Compound	System	Method	Remark	Energy relative to the bulk rutile (P42/mnm) phase [meV per cation]	Energy of the crystal that it was cut from relative to the bulk rutile (P42/mnm) phase [meV per cation]
freestanding anatase (I41/amd) TiO2 (112) slab with 10 cation layers	bare	one-shot HSE06 on r2SCAN+rVV10 orbitals and geometries	not checked against measurements; these methods wrongly put other TiO2 phases below rutile	65.6	-90.5